crystal & method & Si-H bond length within the adsorbate [Å] \\
\hline
SiH4 adsorbed on the Si-terminated (10-11) surface of hexagonal MoSi2 & rev-vdW-DF2 & 1.49 \\